Calculated properties

AgGa3Al (space group P63mc), (10-10) surface, 5.1 Å film / r²SCAN (remark: doubtful: it includes the strain energy of another functional's geometry) / surface energy γ: 0.6 J m⁻²
monoclinic NbMnRu2 (space group C2/m, #12) / r²SCAN / net magnetization: 1.0 μB/atom
LaPt4Ni (space group P6/mmm) / PET-OMat-S (machine-learned potential) / elastic tensor component C44: 73.07 GPa / Poisson's ratio from the Hill-averaged bulk and shear moduli: 0.310 / longitudinal sound velocity vl (polycrystalline): 4.206 km s⁻¹ / polycrystalline transverse sound velocity: 2.209 km s⁻¹ / θD from the mean sound velocity: 280.5 K
tetragonal MgMnSn (space group P4/nmm, #129), substitutional cadmium on the magnesium site, 1 in 8 / GGA-PBEsol / ΔE_sub: 0.5 eV
VW4O12 (space group I4/mmm), neutral O vacancy (2-fold site), 34-atom cell / HISS / total magnetization of the cell: 3.51 Bohr magnetons / highest spin moment of any atom: 1.827 Bohr magnetons
ZrTi2Se6, two-dimensional (2D) nanosheet / HSE / EA: 5.2 eV
Mg2Cd2ZnTe5 (space group I-4m2), neutral Zn vacancy, 50-atom cell / vdW-DF-C09 (remark: doubtful) / total magnetization of the cell: 0.234 Bohr magnetons / highest spin moment of any atom: 0.045 Bohr magnetons
monoclinic SnGeSe2 (space group P2_1/m, #11), two-dimensional (2D) nanosheet, 2 layers / TM / valence band maximum below the vacuum level: 4.7 eV
monoclinic MgAgCl3(010) surface (space group P2_1/m, #11), 13.0 Å film / HISS / EA: 2.9 eV
hexagonal Ca2Pd6Ge3(10-10) surface (space group P-62m, #189), 6.3 Å film / SOGGA / density of states within about 0.2 eV of the Fermi energy: 0.499 states/eV per atom
LaCeNi2Bi2 (space group P-4m2) / PBEsol+SOC / calculated band-gap energy: 0.0 eV
La2CrGa6 (space group Fm-3m) / PET-OMat-S (machine-learned potential) (remark: not the ground state) / heat of formation: -0.5 eV/atom
cubic manganese diantimonide(001) surface (space group Pa-3, #205), 12.9 Å film / r²SCAN / net magnetization: 1.1 μB/atom
monoclinic SrCa5O6 (space group C2/m, #12) / RS-DDH / calculated band-gap energy: 6.0 eV
tetragonal TiTaCu(100) surface (space group P4/nmm, #129), 6.4 Å film / optB88-vdW (remark: doubtful: it includes the strain energy of another functional's geometry) / surface energy γ: 2.4 J m⁻²
orthorhombic OsGa2 (space group Fddd, #70) / r²SCAN / V/N: 14 Å3/atom
triclinic Ta3S5 (space group P1, #1) / r2SCAN+D3(BJ)-ATM / calculated ε(lowest unoccupied) − ε(highest occupied): 0.000 eV
trigonal InGaNAs (space group P3m1, #156) / r²SCAN / density of states within about 0.2 eV of the Fermi energy: 0.081 states/eV per atom
rhombohedral Ca3Ta3WN7Cl (space group R3m, #160), far pair / GGA-PBEsol / density of states within about 0.4 eV of the Fermi energy: 0.291 states/eV per atom
rhombohedral Ta2AlC(11-20) surface (space group R3m, #160), 9.2 Å film / MS-B86bl (remark: doubtful: it includes the strain energy of another functional's geometry) / surface energy γ: 2.9 J m⁻²
orthorhombic La2Cu4AlSn3 (space group C222, #21), substitutional gallium on the tin site (4-fold site), 1 in 9 / GGA-PBEsol / density of states within about 0.4 eV of the Fermi energy: 0.415 states/eV per atom
tetragonal MgPd7As2Te2 (space group I4/mmm, #139), substitutional phosphorus on the arsenic site, 1 in 4 / r2SCAN+SOC / density of states within about 0.4 eV of the Fermi energy: 0.393 states/eV per atom
triclinic Te2As2S (space group P-1, #2), two-dimensional (2D) nanosheet, 1 layer / rVV10 / valence band maximum below the vacuum level: 5.4 eV
InGa4N5 (space group Imm2), C substituting for N (next to 2 Ga and 2 In), 1 in 15 / vdW-DF-cx (remark: doubtful: the moment doesn't fit the electron count, so bands are partly filled on this k-mesh) / total magnetization of the cell: 0.832 Bohr magnetons / highest spin moment of any atom: 0.334 Bohr magnetons